Calculated properties

With HSE06 hybrid DFT, we obtain for a Si dangling bond (backed by two Si and one O) with added NH2 near the interface of SiO2 on Si0.75Ge0.25(001) strained to Si (at a depth of 0.8 Å in the Si0.75Ge0.25 from interface 2) (remark: one site in one model; the site was built around H, so may be tight; a lower structure may be missing; its depth differs with its charge; not checked against measurements) a BE relative to a free NH2 radical (positive = bound), charge state 0 initial and final of 3.03 eV, a binding energy relative to the gas-phase NH2 radical (positive when bound), Fermi energy at the VBM of Si0.75Ge0.25 of 2.72 eV, an Eb (>0 bound, free NH2 radical reference) at midgap EF of Si0.75Ge0.25 of 3.03 eV and a binding energy (positive if bound) relative to a free NH2 radical, Fermi level at the CBM of Si0.75Ge0.25 of 3.03 eV.
With HSE06 hybrid DFT, we obtain for a Ga dangling bond (backed by three N) with added NH2 near the interface of Si3N4 on the polar faces of GaN (0.6 Å into the GaN from interface 1, the Ga face, (0001), of GaN against Si3N4) (remark: one site in one model; the defect moves or rebonds away from this site; the site was built around H, so may be tight; a lower structure may be missing; the passivant also bonds to other atoms; its depth differs with its charge; not checked against measurements) a binding energy (positive if bound) relative to a free NH2 radical, Fermi level at the CBM of GaN of 3.55 eV.